Calculated properties

compound, symmetry, case, theory, formation energy E_f [eV]
Cd2Zn4S5Se, "Cm, No. 8", "neutral zinc monovacancy (site 4 of 4), 36-site supercell, all Δμ = 0 relative to the elemental phases", DFT (PBEsol), 3.40
AuCu6Sn5, "P-6m2, No. 187", "neutral copper monovacancy (site 3 of 3), 36-site supercell, all Δμ = 0 relative to the elemental phases", DFT (PBEsol), 0.25